DFT results

Task: estimate the r2SCAN+rVV10 result for CaMg$_2$Sb$_2$(0001) (P-3m1) grown on BaTiO$_3$(100) (P4mm).
Answer: interfacial work of separation 1.36 J m⁻², shortest nearest-neighbour distance across the interface 2.05 angstrom and dipole-induced potential shift at the interface -0.0400 eV

Task: estimate the r2SCAN+rVV10 result for Rh(100) (Fm-3m) grown on Ho$_2$O$_2$Se(01-11) (P-3m1) (remark: this method failed a lab check: work of separation).
Answer: interfacial work of separation 1.83 J m⁻²

Q: What does r2SCAN+rVV10 give for TiO$_2$(110) (P4$_2$/mnm) grown on NaHoS$_2$(0001) (R-3m)?
A: The interfacial work of separation is 0.445 J m⁻², the shortest nearest-neighbour distance across the interface is 2.23 angstrom and the dipole-induced potential shift at the interface is 1.68 eV.

Task: estimate the r2SCAN+rVV10 result for PdCoO$_2$(01-12) (R-3m) grown on InGaAs$_2$(100) (P-4m2) [zincblende (110)] (remark: this method failed a lab check: work of separation).
Answer: interfacial work of separation 1.36 J m⁻²